Computed values

According to rev-vdW-DF2, OOH(ads) → OH(ads) + O(ads) on the Ru(0001) surface (remark: not checked against measurements; a bond is so stretched that an adsorbate may be little more than its pieces) has a reaction energy (each species adsorbed separately) of -3.78 eV.
At the HSE06 on r2SCAN geometries level, a Ga atom (bonded to 4 O; 2.57 Å from the defect) at an O vacancy (charge +2; the missing O was bonded to 2 In and 1 Ga; nearest metals Ga at 2.1 Å, In at 2.5 Å, In at 2.5 Å, Ga at 2.6 Å and Ga at 3.3 Å) in InGaZnO4 (amorphous) (remark: such values missed their lab check; a learned potential made the glass) shows a quadrupole coupling C_Q of ⁷¹Ga of 13.4 MHz.
At the HISS level, the F(i)–V(Ge) complex in zinc-blende Si0.5Ge0.5 [F-43m] (chemically ordered alloy, total spin moment of 0 μ_B in the +1 charge state and 1 μ_B in the 0 charge state) (remark: the same atoms are lower as another defect; one charge is never the lowest (negative U); such values missed their lab check) shows an emission width at 0 K (electron capture at charge +1) of 0.11 eV.
At the harmonic transition-state theory on RPBE//rev-vdW-DF2 level, the reaction AlHBr* → AlH* + Br* on Al-terminated γ-TiAl(110) shows a log10 of the forward rate constant in s⁻¹ (200 °C) of 10.0, a log10 of the forward rate constant in s⁻¹ (300 °C) of 10.5, a log10 of the forward rate constant in s⁻¹ (400 °C) of 10.9 and a log10 of the backward rate constant in s⁻¹ (300 °C, per site at unit coverages) of 11.7.
At the DFT-PBEsol level, vacancy-compensated Sr-doped Pca2₁ ZrO2, Sr on 3.12% of cation sites and vacancies on 1.56% of O sites (uniform switching through the tetragonal structure, (001) film, ε_biax = -1%, one quasirandom Zr31SrO63 cell) (remark: not checked against measurements) shows a switching barrier of 38.0 meV per formula unit, an energy of the reversed state relative to the start, with the dopants left in place of 25.6 meV per formula unit and a spontaneous polarization (half the charge switched along c) of 51.7 μC/cm².
According to r2SCAN ΔSCF on r2SCAN+rVV10 geometries, a Si atom (in C3H9Si; bonded to 3 C, and to F of the surface) of reacted SiHMe3 (split into C3H9FSi (with F from the slab, with no bond to the surface) and H (on Si)) on Si(100)-(2×1) with the dangling bond of every dimer atom saturated by one F (adsorption density 0.85 nm⁻²) (remark: its lab check passed, but had no case like this; other products may be lower) has a core-level Si 2p3/2 binding energy (from the vacuum level of the adsorbate-free surface, calibrated to one measured line) of 107.09 eV, a core-level Si 2p3/2 binding-energy shift (relative to the substrate's own line) of 1.55 eV, an initial-state part of the Si 2p3/2 shift (relative to the substrate's own line) of -0.73 eV and a final-state (screening) part of the Si 2p3/2 shift (relative to the substrate's own line) of 2.28 eV.
According to PBEsol + Boltzmann transport with a constant mean free path, Ni2ScAl [Fm-3m] (r2SCAN structure) (remark: not checked against measurements) has a transverse orbital magnetoresistance Δρ/ρ (averaged over three axes, with field times mean free path at 100 T nm) of 0.83 %, a transverse orbital magnetoresistance Δρ/ρ (averaged over three axes, with field times mean free path at 1000 T nm) of 26 %, a longitudinal orbital magnetoresistance Δρ/ρ (averaged over three axes, with field times mean free path at 100 T nm) of 0.23 % and a longitudinal orbital magnetoresistance Δρ/ρ (averaged over three axes, with field times mean free path at 1000 T nm) of 4.8 %.
At the LAK + defect scattering theory level, Al on Ir's site in Al3Ir [P63/mmc] (remark: not checked against measurements; the lattice has imaginary phonons in one or more functionals) shows a residual resistivity in the dilute limit (averaged over directions) of 57.2 μΩ cm per at.%.
At the DFT-HSE06 level, wurtzite AlN with Ca on 12.5% of the cation sites and Si on 12.5% of the cation sites (stress-free, one quasi-random Al36Ca6Si6N48 cell) (remark: this method missed its lab check) shows a computed band gap (counting any defect levels) of 3.77 eV.
At the DFT-r2SCAN level, an O atom (bonded to 1 Ga and 2 Zn; 2.59 Å from the defect) at interstitial H (charge -1; as H on metal; nearest metals Ga at 1.6 Å, Ga at 2.4 Å, In at 2.4 Å, Zn at 2.5 Å and Zn at 3.2 Å) in a-InGaZnO (In:Ga:Zn = 1:1:2) (remark: such values missed their lab check; a learned potential made the glass; usually not the lowest form at this charge) shows a quadrupole coupling C_Q of ¹⁷O of 3.71 MHz and a field-gradient asymmetry η of 0.66.
According to harmonic transition-state theory on optB88-vdW//rev-vdW-DF2, *SiBrI → *SiI + *Br on TaSi2(10-12) (Si-terminated) (remark: the same calculation in rev-vdW-DF2 missed its lab check on barriers) has a log10 of the forward rate constant in s⁻¹ (200 °C) of 10.7, a log10 of the forward rate constant in s⁻¹ (300 °C) of 11.0, a log10 of the forward rate constant in s⁻¹ (400 °C) of 11.3 and a log10 of the backward rate constant in s⁻¹ (300 °C, per site at unit coverages) of 4.7.
According to DFT-r2SCAN, an O atom (bonded to 3 In and 1 Zn; 3.36 Å from the defect) at an O vacancy (charge 0; the missing O was bonded to 2 In, 1 Ga and 1 Zn; nearest metals In at 1.6 Å, In at 2.0 Å, Zn at 2.5 Å, Ga at 2.8 Å and Zn at 3.6 Å) in a-InGaZnO (In:Ga:Zn = 5:1:3) (remark: not checked against measurements; a learned potential made the glass; with the core hole its sign may differ) has an initial-state O 1s binding-energy shift (relative to its element's mean in the defect-free film) of -0.05 eV and an initial-state O 1s binding-energy shift (relative to the same atom without the defect) of -0.13 eV.
At the ωB97M-V//ωB97X-D3(BJ) level, the gas-phase dissociation Ru(EtCp)Et(CO)2⁻ → Ru(EtCp)(CO)2⁻ + C2H5 (remark: not checked against measurements) shows a dissociation energy at 0 K of 0.61 eV.
At the PBE0-D3(BJ)/SMD//B3LYP-D4 level, the aqueous-phase HBr attack that cleaves the Al–O bond of the Al-silicate model cluster Al(OH)2(H2O)-OSi(OH)3 (extra explicit H2O: 3, etchant: 1 mol/L, preassociated, pathway: metal binds incoming ligand first) (remark: this method missed its lab check; includes the metal's uptake of water; the metal may hold too few waters; forms with a further bridge, which can be much lower, were left out) shows a Gibbs energy of the reactant complex relative to the separated reactants (25 °C) of -31.6 kJ/mol, a Gibbs energy of the first transition state relative to the separated reactants (Al-Br forms and 3 H transfers, 25 °C) of 7.6 kJ/mol, a Gibbs energy of the intermediate relative to the separated reactants (with the bond whole and a new group other than water on the metal, 25 °C) of 12.3 kJ/mol, a Gibbs energy of the second transition state relative to the separated reactants (Al-O breaks, 25 °C) of 27.3 kJ/mol and a Gibbs energy of the product complex relative to the separated reactants (25 °C) of -1.2 kJ/mol.
According to PBEsol ΔSCF on r2SCAN+rVV10 geometries, a Cl atom (in ClMoO2; bonded to Mo) of the adsorbed product of the step MoO2Cl2 → MoO2Cl* + Cl* on bare Ge(100) p(2×2) surface with tilted dimers (adsorption density 0.78 nm⁻²) (remark: not checked against measurements; the product may have lower forms; less sure, as electrons probably drifted into a level that the hole pulls down) has a core-level Cl 2p3/2 binding-energy shift (relative to Cl bonded to Mo in gaseous MoO2Cl2) of -3.11 eV.
According to transition-state theory on optB88-vdW//r2SCAN+rVV10, the reaction O-H* + Hf(NMe2)4 → O-Hf(NMe2)3* + HNMe2 (Hf(NMe2)4 = tetrakis(dimethylamido)hafnium) at a full inhibitor layer of 1,2,4-triazole (bound by triazole + OH* → C2H2N3* + H2O; 4.2 per nm²), less one molecule per cell, on a-HfO2 (6.7 OH/nm²) (1.19 nm² slab cell, gas phase at 10 Pa) (remark: not checked against measurements; from a constrained structure, not a true saddle; one patch of a glass that a learned potential made; the top may be a constrained point on the way into the layer; with estimated vibrations) has a Arrhenius activation energy of the reaction from the adsorbed state (250 °C) of 0.56 eV, a log10 of the rate constant of the reaction from the adsorbed state in s⁻¹ (250 °C) of 7.7, a log10 of the reverse rate constant in s⁻¹ (250 °C) of 3.1 and a log10 of the reaction probability per collision (250 °C) of -5.9.
According to RPBE on r2SCAN+rVV10 geometries, single Fe adatom on a free-standing pristine 1H-MoSe2 monolayer (remark: the same calculation in r2SCAN+rVV10 missed its lab check) has a binding energy (at its deepest site, against the free atom, positive if bound) of 1.17 eV and an energy relative to the free atom (at the transition state for passing through) of -0.36 eV.
At the a collision-limit estimate on PBE0-D3(BJ) level, the gas-phase reaction TaFCl4 → TaFCl3 + Cl (remark: not checked against measurements) shows a log10 of an upper bound on the high-pressure rate constant in s⁻¹ (200 °C) of -23.0, a log10 of an upper bound on the high-pressure rate constant in s⁻¹ (300 °C) of -15.9 and a log10 of an upper bound on the high-pressure rate constant in s⁻¹ (400 °C) of -10.9.
According to r2SCAN on r2SCAN+rVV10 geometries, N-doped 2H-WSe2 (P63/mmc) with 2.08% of Se sites substituted (6.7×10²⁰ cm⁻³) (layered bulk, periodic dopants (q = 0), undoped r2SCAN+rVV10 cell, w/o SOC) (remark: not checked against measurements; its carriers are neither clearly free nor bound) has a shift of the conduction band edge on doping (aligned at the host's cores) of 0.071 eV, a spectral weight kept by the conduction band edge of 93 %, a share of the conduction band edge on N of 0.2 % and a spin splitting of the conduction band edge (minority minus majority) of 0.007 eV.
According to transition-state theory with Eckart tunneling on ωB97M-V//ωB97X-D3(BJ), the ligand redistribution CuCl(g) + SiH(CH3)3(g) → CuH(g) + SiCl(CH3)3(g) (remark: not checked against measurements; overstated, as the saddle lies below the reactants; the pair may be trapped as a complex) has a log10 of the rate constant in cm³ molecule⁻¹ s⁻¹ (100 °C, high-pressure limit) of -13.8, a log10 of the rate constant in cm³ molecule⁻¹ s⁻¹ (200 °C, high-pressure limit) of -13.7, a log10 of the rate constant in cm³ molecule⁻¹ s⁻¹ (300 °C, high-pressure limit) of -13.6 and a log10 of the rate constant in cm³ molecule⁻¹ s⁻¹ (400 °C, high-pressure limit) of -13.6.
According to scalar-relativistic r2SCAN, the isolated neutral Ar–Ta diatomic system (unrestricted formalism, lowest electronic state obtained) has an expectation value of S² (0.7 Å apart) of 3.76, an expectation value of S² (0.8 Å apart) of 3.76, an expectation value of S² (0.9 Å apart) of 0.76, an expectation value of S² (1 Å apart) of 0.75, an expectation value of S² (1.1 Å apart) of 0.75 and an expectation value of S² (1.2 Å apart) of 0.75.
According to TASK on r2SCAN+rVV10 geometries, the short-circuited Mo(110)/Pca2_1-Hf0.5Zr0.5O2(001)/Mo(110) heterostructure (8 cation planes thick, ordered alloy, bcc Mo strained to fit the film, abrupt single-domain model, polarization counted from cubic fluorite, with Nb in place of all the outermost cations and 1/2 O added for each outermost cation at its top interface, at the bottom electrode) (remark: the same calculation in r2SCAN+rVV10 missed its lab check; includes any change in the interface's bonding) has a change in the electron barrier on polarization switching (pointing away from the electrode minus toward it) of 0.22 eV.
At the DFT-r2SCAN level, a free-standing wire, 0.64 nm across and running along [100], of nickel monosilicide [Pnma] (14-atom Ni7Si7 repeat unit) (remark: partly reconstructed from the ideal cut; magnetic here, unlike the bulk, perhaps spuriously) shows a mean change in bond length on relaxing from the ideal cut of -0.8 % and a largest distance between nuclei across the wire of 5.3 Å.
At the LAK on r2SCAN geometries level, an O atom (neighbours Ga at 1.89 Å (which has 4 O), Ga at 1.95 Å (4 O), Ga at 2.00 Å (5 O); 2.4 Å from the defect) at an O vacancy holding two H (charge +1; as H2; the missing O was bonded to 3 Ga; nearest metals Ga at 1.8 Å, Ga at 2.2 Å, Ga at 2.3 Å, Ga at 3.3 Å and In at 3.4 Å) in a-InGaO (In:Ga = 1:1) (remark: not checked against measurements; a learned potential made the glass; it may ionize in a larger cell; this form is never the stable one in HSE06) shows an isotropic ¹⁷O hyperfine coupling of -56.5 MHz, a principal ¹⁷O hyperfine value (smallest in size) of -50.3 MHz, a principal ¹⁷O hyperfine value (middle in size) of -50.5 MHz and a principal ¹⁷O hyperfine value (largest in size) of -68.8 MHz.